DFT results

formula, symmetry, system, method, result
Mo6SbS8, R-3, "neutral S vacancy (next to 4 Mo), 30-atom cell", DFT-PBEsol, mean outward shift of the defect site's first shell of neighbours 0.021 Å; largest shift of a host atom 2.747 Å
(11-20) ordered Mg0.4Zn0.6S surface, "R3m, no. 160", thickness t = 7.7 Å, DFT-PBEsol, ionization energy 6.2 eV